crystal & symmetry & system & theory & remark & result \\
\hline
TaNbC2 & Cm & - & PET-OMat-S (machine-learned potential) & - & E$_f$ -0.59 eV atom⁻¹ \\
InGe$_2$SbS$_5$ & - & isolated sheet & HSE06@PBE & - & theoretical energy band gap 1.17 eV \\
Cd2SSe & Cm & Cm order with 56% unlike pairs & DFT-PBEsol & - & E$_f$ -0.60 eV atom⁻¹ \\
TiW & #221 & +1.2% strain applied along the [111] axis & DFT-PBEsol & - & volume 15.6 A^3/atom \\
MgZnO$_2$ & #156 & -1.5% strain applied along the [0001] axis & PET-MAD-S 1.6 (machine-learned potential) & - & volume 11.7 A^3/atom \\
γ-molybdenum monocarbide & - & -1% strain applied along the [0001] axis & DFT-r2SCAN & - & electronic density of states near the Fermi level (within about 0.2 eV) 0.200 states/eV per atom; Fermi velocity averaged over the Fermi surface 5.884 10⁵ m/s; ΔE vs. the undeformed cell 2.848 meV per atom; longitudinal stress in uniaxial tension (+) or compression (−) -8.359 GPa \\
indium(II) sulfide & - & isolated sheet & DFT-r2SCAN & - & theoretical min. direct gap 2.140 eV \\
As$_2$SiTeO$_8$ & #6 & - & MS2 & doubtful: it includes the strain energy of another functional's geometry & E$_f$ -1.34 eV atom⁻¹ \\